Calculated properties

cubic mercuric fluoride, (110)-oriented surface, 9.8 Å film | vdW-DF | E_vac − E_CBM 5.94 eV
LaIr₂GeSi (I4mm), neutral iridium vacancy (VIr), 25-atom cell, from the pure elements | PET-OMat-S (machine-learned potential) | E_form 1.75 eV
Cr₃MoB₄ (Cm) | PET-OMat-S (machine-learned potential) | VRH shear modulus G 184.2 GPa | Young's modulus (Voigt–Reuss–Hill average) 450.8 GPa | maximum zone-centre vibrational frequency of the computational cell 796.0 cm-1 | mixing enthalpy with respect to Cmcm CrB and Cmcm MoB 31.18 meV atom⁻¹ | Poisson's ratio νH in the Hill approximation 0.223 | polycrystalline longitudinal sound velocity 8.681 km s⁻¹
AmP (Fm-3m), (001) surface, 11.3 Å film | GGA-PBEsol | magnetic moment per atom 3.00 μB/atom
Ca₂AlGeAs (P1̄), phosphorus atom occupying an arsenic lattice site (PAs), 1 in 6 | GW (G₀W₀@HSE06) | calculated largest spacing between adjacent energy levels near the Fermi level 0.503 eV | calculated gap between the highest occupied and lowest unoccupied levels 0.503 eV
calcium carbonate-IIIb (P1̄), (010)-oriented surface, 12.1 Å film | LDA | E_vac − E_VBM 6.55 eV
pyrite palladium pernitride, (110)-oriented surface, 5.1 Å film | r²SCAN (remark: doubtful) | surface formation energy -0.44 J/m2
Co7Cu3 (P3m1) | EAM (force field) | bulk modulus B 159 GPa